crystal, case, theory, remark, result
"Sn-doped InGaZnO₄ (R3m, 6.25% of Ga sites, 7.7×10²⁰ cm⁻³)", "gallium and zinc occupying different crystal layers, neutral dopant superlattice, r2SCAN cell parameters of the undoped host, SOC excluded", r2SCAN, the same calculation in HSE06 missed its lab check, calculated band gap change of the undoped host at the same electron concentration in a jellium background -0.001 eV; blue shift of the absorption edge of the undoped host at the same electron concentration in jellium 1.007 eV; optical mass of the pristine host at the same free-electron density with compensating jellium 0.390 m_0; unscreened plasma energy E_p of the undoped host with an equal conduction-electron density on a uniform positive background 1.65 eV
GaN (P63mc) with Sn on 2.08% of the Ga sites (9.2×10²⁰ cm⁻³), "periodic array of neutral dopants, at the undoped r2SCAN lattice, no spin-orbit coupling", HSE06 on r2SCAN geometries, this method missed its lab check, calculated band gap change of the undoped host at the same electron concentration in a jellium background -0.102 eV; blue shift of the absorption edge of the undoped host at the same electron concentration in jellium 1.250 eV; optical mass of the pristine host at the same free-electron density with compensating jellium 0.399 m_0; unscreened plasma energy E_p of the undoped host with an equal conduction-electron density on a uniform positive background 1.78 eV
"Hf-substituted InGaZnO₄ (R3m, 25% of the Zn sublattice, 3.1×10²¹ cm⁻³)", "gallium and zinc occupying different crystal layers, neutral dopant superlattice, r2SCAN cell parameters of the undoped host, SOC excluded", HSE06 on r2SCAN geometries, this method missed its lab check, calculated band gap change of the undoped host at the same electron concentration in a jellium background -0.433 eV; blue shift of the absorption edge of the undoped host at the same electron concentration in jellium 2.531 eV; optical mass of the pristine host at the same free-electron density with compensating jellium 0.707 m_0; unscreened plasma energy E_p of the undoped host with an equal conduction-electron density on a uniform positive background 3.46 eV
crystalline germanium (Fd-3m) with 2.0×10²⁰ cm⁻³ of antimony impurities occupying 0.463% of the lattice sites, "regularly spaced neutral dopants, constrained to the pristine r2SCAN cell, no SO coupling, CBM assigned to the L point", r2SCAN, the same calculation in HSE06 missed its lab check; the band edge that is followed isn't the host's outermost in this method, calculated band gap change of the undoped host at the same electron concentration in a jellium background -0.002 eV
Si3Ge (P-4m2) with Sb on 4.17% of the Si sites (1.5×10²¹ cm⁻³), "ordered alloy, periodic array of neutral dopants, site beside 2 Si and 2 Ge, at the undoped r2SCAN lattice, site symmetry mm2, no spin-orbit coupling", HSE06 on r2SCAN geometries, "this method missed its lab check; another form is close in energy, and other methods may prefer it", calculated band gap change of the undoped host at the same electron concentration in a jellium background -0.058 eV
"4H-SiC:Ga (P63mc, [Ga] = 1.0×10²¹ cm⁻³, 2.08% of Si sites)", "neutral dopant in a periodic supercell, hexagonal site with 4 C neighbors, undoped r2SCAN lattice parameters, 3m site symmetry, without SOC", HSE06 on r2SCAN geometries, "this method missed its lab check; another form is close in energy, and other methods may prefer it", "calculated ΔE_g (undoped host, same hole density, jellium background) -0.030 eV; m*_opt (undoped host + jellium, same hole concentration) 0.986 m_0; ħω_p (unscreened, undoped host with jellium background, equal hole density) 1.19 eV"
2H-WS₂ (space group P63/mmc) with P replacing 1% of the S atoms (3.7×10²⁰ cm⁻³), "bulk layered host at its undoped r2SCAN+rVV10 lattice constants, regularly spaced neutral dopants, without spin-orbit effects", TASK on r2SCAN+rVV10 geometries, the same calculation in HSE06 missed its lab check, "calculated ΔE_g (undoped host, same hole density, jellium background) 0.003 eV; m*_opt (undoped host + jellium, same hole concentration) 0.686 m_0; ħω_p (unscreened, undoped host with jellium background, equal hole density) 0.859 eV"
"Ge-substituted InGaZnO₄ (R3m, 25% of the Ga sublattice, 3.1×10²¹ cm⁻³)", "gallium and zinc occupying different crystal layers, neutral dopant superlattice, r2SCAN cell parameters of the undoped host, SOC excluded", r2SCAN, the same calculation in HSE06 missed its lab check, calculated band gap change of the undoped host at the same electron concentration in a jellium background -0.003 eV; blue shift of the absorption edge of the undoped host at the same electron concentration in jellium 1.999 eV; optical mass of the pristine host at the same free-electron density with compensating jellium 0.656 m_0; unscreened plasma energy E_p of the undoped host with an equal conduction-electron density on a uniform positive background 2.54 eV
2H-WS₂ (P63/mmc) containing 2.3×10²¹ cm⁻³ substitutional Nb_W defects (12.5% of W sites), "bulk layered host at its undoped r2SCAN+rVV10 lattice constants, regularly spaced neutral dopants, without spin-orbit effects", r2SCAN on r2SCAN+rVV10 geometries, the same calculation in HSE06 missed its lab check, "calculated ΔE_g (undoped host, same hole density, jellium background) 0.021 eV; m*_opt (undoped host + jellium, same hole concentration) 0.862 m_0; ħω_p (unscreened, undoped host with jellium background, equal hole density) 1.92 eV"
F-43m phase of GaAs with Si-for-As substitution at 6.25% of the As positions (doping level 1.4×10²¹ cm⁻³), "neutral dopants in a periodic supercell, undoped r2SCAN lattice parameters, without SOC", LAK on r2SCAN geometries, the same calculation in HSE06 missed its lab check, "calculated ΔE_g (undoped host, same hole density, jellium background) 0.001 eV; absorption-edge blueshift for the pristine host with as many holes and a uniform compensating background 0.626 eV; m*_opt (undoped host + jellium, same hole concentration) 0.456 m_0; ħω_p (unscreened, undoped host with jellium background, equal hole density) 2.04 eV"
InGaZnO4 (R3m) with Al on 11.1% of the Zn sites (1.4×10²¹ cm⁻³), "crystal with Ga and Zn in separate layers, periodic array of neutral dopants, at the undoped r2SCAN lattice, no spin-orbit coupling", LAK on r2SCAN geometries, the same calculation in HSE06 missed its lab check, calculated band gap change of the undoped host at the same electron concentration in a jellium background 0.017 eV; blue shift of the absorption edge of the undoped host at the same electron concentration in jellium 1.343 eV; optical mass of the pristine host at the same free-electron density with compensating jellium 0.465 m_0; unscreened plasma energy E_p of the undoped host with an equal conduction-electron density on a uniform positive background 2.01 eV
"Si-doped InGaZnO₄ (R3m, 6.25% of Ga sites, 7.7×10²⁰ cm⁻³)", "gallium and zinc occupying different crystal layers, neutral dopant superlattice, r2SCAN cell parameters of the undoped host, SOC excluded", TASK on r2SCAN geometries, the same calculation in HSE06 missed its lab check, calculated band gap change of the undoped host at the same electron concentration in a jellium background -0.023 eV; blue shift of the absorption edge of the undoped host at the same electron concentration in jellium 0.906 eV; optical mass of the pristine host at the same free-electron density with compensating jellium 0.399 m_0; unscreened plasma energy E_p of the undoped host with an equal conduction-electron density on a uniform positive background 1.63 eV